r2SCAN+U gives Ni3Sr2F10 (space group C2/m, monoclinic) a bulk modulus of 85 GPa.

r2SCAN predicts that AgNi3Y2Si4 (space group P-4m2, tetragonal) has a bulk modulus of 139 GPa.

r2SCAN predicts that SrRuF6 (space group P-1) has a bulk modulus of 51 GPa.

r2SCAN gives AlY2 (space group Pnma, orthorhombic) a bulk modulus of 57 GPa.

r2SCAN predicts that RhNbGe (space group F-43m, cubic) has a bulk modulus of 190 GPa.

r2SCAN+rVV10 predicts that Sr2IrAl (space group R3m) has a bulk modulus of 31 GPa.

r2SCAN gives Sn5As4S (space group I4/mmm) a bulk modulus of 68 GPa.

r2SCAN predicts that NiSrSi3 (space group I4mm, tetragonal) has a bulk modulus of 97 GPa.

r2SCAN gives Sc5Pd4Au (space group P4/mmm) a bulk modulus of 121 GPa.

r2SCAN+rVV10 predicts that C16H20Gd2O20S2 (space group P-1) has a bulk modulus of 29 GPa.

r2SCAN gives ordered YSe0.5S0.5 (space group R-3m, rhombohedral) a bulk modulus of 88 GPa.

r2SCAN predicts that Ag3Sn (space group P-6m2) has a bulk modulus of 79 GPa.

r2SCAN+rVV10 gives NiN2Se2 (space group C2/m, monoclinic) a bulk modulus of 22 GPa.

r2SCAN predicts that SrIn2N2 (space group P63/mmc) has a bulk modulus of 99 GPa.

r2SCAN+U gives MgCr2Sb2P4O16 (space group P-1, triclinic) a bulk modulus of 58 GPa.

r2SCAN gives CaPt3P (space group P4mm) a bulk modulus of 157 GPa.

r2SCAN predicts that ErLiGe (space group P-62m, hexagonal) has a bulk modulus of 66 GPa.

r2SCAN gives Al3Ta4 (space group P6/mmm, hexagonal) a bulk modulus of 183 GPa.

r2SCAN gives Ga2InN3 (space group Cc, monoclinic) a bulk modulus of 174 GPa.

r2SCAN predicts that In5Ni2Sc4 (space group P2/m, monoclinic) has a bulk modulus of 79 GPa.

r2SCAN+rVV10 gives CuGeAsTe (space group R3m, rhombohedral) a bulk modulus of 66 GPa.

r2SCAN+rVV10 gives Ba4O3 (space group P-43m, cubic) a bulk modulus of 35 GPa.

r2SCAN gives Y2Ni2Ag3 (space group Cmmm) a bulk modulus of 88 GPa.

r2SCAN predicts that Zn3Au2Sr2 (space group C2/m, monoclinic) has a bulk modulus of 55 GPa.